We ran PBEsol on HSE06 geometries on O-site P in monoclinic HfO2 (charge +2, spin 1/2, on the O site with 3 Hf at a mean 2.08 Å, about C1 symmetry, nucleus: Hf with 6 O at 2.03 to 2.27 Å and 1 P at 2.82 Å, 2.82 Å from the atom with the most spin) (remark: this charge is never the stable one) and found that its local spin population from Voronoi analysis is 0.082 electrons.
When a pair made of a substitutional B atom and Cr at an interstitial site in Si (charge 0, spin 5/2, about C3v symmetry, nucleus: Si with 4 Si at 2.34 to 2.36 Å, 4.81 Å from the atom with the most spin, mean of 3 alike) is calculated with DD-PBE0 on HSE06 geometries, the local spin population from Voronoi analysis is 0.021 electrons.
When a vacancy of N next to a vacancy of Si in beta-Si3N4 (P63/m) (charge +1, spin 1, on the N site with 3 Si at a mean 1.73 Å, about C1 symmetry, nucleus: Si with 4 N at 1.70 to 1.75 Å, 1.7 Å from the atom with the most spin) is calculated with PBEsol on HSE06 geometries, the local spin population from Voronoi analysis is 0.002 electrons.
When a pair made of Si-site Ge and the O self-interstitial in α-quartz SiO2 (charge +2, spin 1, about C1 symmetry, nucleus: Si with 4 O at 1.55 to 1.93 Å, 2.77 Å from the atom with the most spin) is calculated with DD-PBE0 on HSE06 geometries, the local spin population from Voronoi analysis is 0.018 electrons.
When a pair made of C-site O and a vacant Si site in zinc-blende SiC (3C polytype, charge +1, spin 3/2, about C3v symmetry, nucleus: Si with 4 C at 1.88 to 1.89 Å, 4.61 Å from the atom with the most spin, mean of 6 alike) is calculated with r2SCAN on HSE06 geometries (remark: a state with opposed spins is lower; not HSE06's ground state), the local spin population from Voronoi analysis is 0.007 electrons.
We ran r2SCAN on HSE06 geometries on a pair made of Al-site C and a vacant Al site in alpha-Al2O3 (charge -1, spin 1/2, about C1 symmetry, nucleus: C with 3 O at 1.28 to 1.29 Å, part of the defect, 2.88 Å from the atom with the most spin) and found that its local spin population from Voronoi analysis is -0.001 electrons.
We ran r2SCAN on HSE06 geometries on Si-site B in hafnon (HfSiO4) (charge +1, spin 1, about C2v symmetry, nucleus: Hf with 8 O at 2.07 to 2.46 Å, 2.46 Å from the atom with the most spin) (remark: a lower, rearranged state exists) and found that its local spin population from Voronoi analysis is -0.015 electrons.
When an oxygen divacancy in hexagonal La2O3 (charge +1, spin 1/2, on the O site with 6 La at a mean 2.73 Å and the O site with 4 La at a mean 2.39 Å, about Cs symmetry, nucleus: La with 6 O at 2.33 to 2.76 Å, 3.75 Å from the atom with the most spin) is calculated with DD-PBE0 on HSE06 geometries, the local spin population from Voronoi analysis is -0.030 electrons.